DFT results

Compound & Space group & Theory & Remark & Energy relative to the composition-weighted average of K2BiNbO6 and Na2BiNbO6 in their Fm-3m forms [meV per atom] \\
\hline
KNaBiNbO6 & F-43m & r2SCAN meta-GGA & doubtful: the cell and its end members may not have kept one structure & 2.068 \\